At the r²SCAN level, CdZrSi2O7 in C2 shows an atomic volume of 12.4 Å³/atom.

According to WC, H-type lanthanum disilicate (-1.6% uniaxial deformation along [010]) has a calculated direct band gap of 4.752 eV.

At the r²SCAN level, the chromium niobium oxide CrNbO3 in R-3c, #167 shows a N(E) within ~0.2 eV of E_F of 0.456 states/eV per atom, a spin polarization near the Fermi level of 92.47 % and a maximum site-projected spin moment of 3.981 μ_B.

According to HSEsol, Cd6S2SeTe3 in P3m1 has a calculated bandgap of 0.73 eV.

According to PBEsol, Ir8Ni intermetallic in I4/mmm, #139 ((110) biaxial strain, ε_∥ = +2%, ε_⊥ = 0) has a R at 589 nm of 76.52 %, a n(589 nm) of 2.688, an extinction coefficient at 589 nm of 5.675, a n(193 nm) of 0.943 and an extinction coefficient at 193 nm of 1.841.

At the PBEsol level, MgPd5Al4 in P4/mmm (-1% biaxial strain in the (100) plane) (remark: doubtful) shows a ΔE vs. the undeformed cell of 1.180 meV per atom.

According to MACE-MPA-0 (machine-learned potential), Zr2FeIn3 intermetallic in P63/mmc, #194 (remark: not the ground state) has a frequency of the lowest Γ-point optical mode (negative values denote imaginary frequencies) of -46.47 cm-1.

At the GLLB-SC level, C6H14Te5 in C2, #5 (under 3 GPa) (remark: doubtful) shows an electron band mass of 1.14 mₑ.